DFT results

[LAK on r2SCAN geometries] amorphous In-Ga-Zn oxide (In:Ga:Zn = 1:1:4), In atom (with a share of the trapped electrons; neighbours O at 2.17, 2.19, 2.20 and 2.42 Å; nearest metal Ga at 3.16 Å; 1.92 Å from the defect) at an O vacancy (charge 0; the missing O was bonded to 1 In, 1 Ga and 1 Zn; nearest metals In at 1.9 Å, Zn at 2.0 Å, Ga at 2.0 Å, Zn at 3.2 Å and Zn at 3.3 Å) (remark: such values missed their lab check, which had only other elements; a learned potential made the glass; it may ionize in a larger cell; the sign means little, as η is near 1): quadrupole coupling C_Q of ¹¹⁵In = -152 MHz, field-gradient asymmetry η = 0.85
[harmonic transition-state theory on r2SCAN+rVV10//rev-vdW-DF2] reaction Rh(acac)(cod)* → Rh(CH3C(O)CHC(CH2)O)(cod)* + H* on Rh(111) precovered with 5.7 NH per nm², 1.57 nm² cell, acac: acetylacetonate, cod: 1,5-cyclooctadiene (remark: the same calculation in rev-vdW-DF2 missed its lab check on clean surfaces' barriers; any barrier to entering the layer is left out; the slab's lower magnetic state isn't used; may be too fast, as any rise to the separated fragments isn't counted): log10 of the reaction probability per collision from the gas (300 °C, if the layer doesn't block it) = -0.7
[LAK ΔSCF on r2SCAN geometries] TaN(001)/a-SiO₂/TaN(001) MIM structure with 4.0 added oxygen atoms per nm², O atom (bonded to 2 Si at 1.70 Å and 1 Ta at 2.72 Å; 2.6 Å into the amorphous SiO2 from the electrode's outer plane) in a stack (remark: atoms' shifts narrowly missed their lab check; one small model of the interface; the oxide's binding energies are probably too high): core-level O 1s binding energy (from the Fermi level, calibrated to one measured line) = 532.97 eV
[optB88-vdW//r2SCAN+rVV10] Cu2O(100) with 5.6 bridging OH per nm² (a model of copper's native oxide), reaction O-H* + Ru(PhEt)(Et-chd) → O-Ru(PhEt)(Et-chd·H)* (Ru(PhEt)(Et-chd) = (1-ethyl-1,4-cyclohexadiene)(ethylbenzene)ruthenium), 1.43 nm² cell (remark: r2SCAN+rVV10 missed its lab check on barriers; a lower path may exist): transition-state energy (relative to the separated reactants) = 0.35 eV
[HSE06 on r2SCAN geometries] amorphous In-Ga-Zn-O (In:Ga:Zn = 2:1:1), H on metal at an O vacancy holding two H (charge 0) (remark: such values missed their lab check, which had only other elements; a learned potential made the glass; some sites include a lasting rearrangement of the glass): size of the quadrupole coupling C_Q of ²H (mean over 12 sites) = 0.060 MHz, size of the quadrupole coupling C_Q of ²H (lowest of 12 sites) = 0.027 MHz, size of the quadrupole coupling C_Q of ²H (highest of 12 sites) = 0.092 MHz, scatter (1σ) of the size of the quadrupole coupling C_Q of ²H (over 12 sites) = 0.023 MHz
[ωB97X-D3(BJ)] vapor-phase exchange reaction of AlCl₃ with SiH₃N(CH₃)₂ yielding Al(N(CH₃)₂)Cl₂ and SiH₃Cl: Al-N distance (new bond in the first product) = 1.75 Å, Al-N Mayer bond order (new bond in the first product) = 1.25, Hirshfeld charge on the Al in the first product = 0.55 e, Si-Cl distance (new bond in the second product) = 2.05 Å, Si-Cl Mayer bond order (new bond in the second product) = 1.13, Hirshfeld charge on the Si in the second product = 0.34 e
[RPBE//rev-vdW-DF2] SiBr₃N(CH₃)₂* dissociation to SiBr₂N(CH₃)₂* + Br* over the hexagonal MoSi₂(101̄1) surface with Si termination (remark: the saddle is mainly another motion than the bond's breaking): energy of the transition state relative to the gas-phase reactant = 1.31 eV
[ωB97M-V//ωB97X-D3(BJ)] gas-phase ion-pair formation e⁻ + C4F10 → n-C3F7⁻ + CF3⁺ + e⁻, parent molecule: decafluorobutane (remark: not checked against measurements): thermochemical threshold energy at 0 K = 10.80 eV